First-principles data

r²SCAN gives the (100) surface of LaNiRhSn2 (space group P4/nmm) (6.6 Å film) a mean distance to the closest neighbouring atom of 2.669 Å, a slab thickness d between the centres of the outermost atoms of 4.876 Å and a minimum interatomic distance of 2.442 Å.

PBEsol gives the neutral C vacancy (V(C)) (next to 3 Hf and 3 Ti) in hafnium tungsten titanium carbide (Hf2WTiC4) (space group R3m, No. 160) (calculated in a cell of 32 atoms) a DOS within ~0.4 eV of EF of 0.284 states/eV per atom.

r²SCAN gives the (110) surface plane of Hf-Ti-Mo-Cu compound HfTiMoCu (space group P4mm, No. 99) (9.1-Å-thick slab) a DOS within ~0.2 eV of EF of 0.884 states/eV per atom.

r²SCAN predicts that a neutral native C interstitial (C(i)) in SnGe2C (space group P-6m2, No. 187) (calculated in a cell of 32 atoms) (remark: doubtful: the moment doesn't fit the electron count, so bands are partly filled on this k-mesh) has a cell spin magnetic moment of 0.912 μB and a maximum local spin moment of 0.214 μB.

r²SCAN gives TaWNb2Si4P4 (space group I4mm, No. 107) a calculated band gap of 0.0 eV.

HSE06 gives lead magnesium tin selenide (PbMgSnSe3) (space group C2, No. 5) a volume of 26 Å^3/atom.

WC predicts that Mg at the S position (Mg(S)) (site 1 of 3) in Cu2C3S3 (space group P-1, No. 2) (1 of 12 replaced) has a DOS within ~0.4 eV of EF of 0.163 states/eV per atom.

HSE06 predicts that the La-Y-Mn-Sn compound LaY2Mn4Sn4 (space group Immm, No. 71) has a net spin moment of 1.5 μ_B/atom.